Calculated properties

| Compound | Symmetry | Theory | Remark | Highest-frequency Γ mode without LO–TO splitting [cm⁻¹] |
|---|---|---|---|---|
| Zn3Hg3Se5Te | No. 12 | PET-MAD-S 1.6 (machine-learned potential) | without LO-TO splitting | 202 |
| Cu9AuSn2 | No. 123 | PET-OMat-S (machine-learned potential) | without LO-TO splitting | 196 |
| NaRhS2 | P-3m1 | DFT (PBEsol) | without LO-TO splitting | 327 |
| Y3Sc3Al2N8 | No. 160 | PET-OMAD-S (machine-learned potential) | without LO-TO splitting | 661 |